First-principles data

formula & system & method & remark & ¹¹⁵In quadrupolar coupling constant C_Q [MHz] & η (EFG) \\
\hline
amorphous 4:1:1 indium-gallium-zinc oxide & In atom (bonded to 6 O; 2.68 Å from the defect) (the lower in coupling of 2 such) at interstitial H (charge +1; as a hydroxyl; nearest metals In at 2.6 Å, In at 2.7 Å, In at 2.7 Å, In at 3.0 Å and In at 3.1 Å) & r2SCAN meta-GGA & such values missed their lab check, which had only other elements; a learned potential made the glass & -199 & 0.11 \\